Calculated properties

At the vdW-DF-C09 level, Mg6ZnInGa (P-62c) (remark: doubtful: it includes the strain energy of another functional's geometry) shows a mixing energy relative to Mg6ZnGa2 and Mg6ZnIn2 in the P-62m structure of 3.830 meV/atom.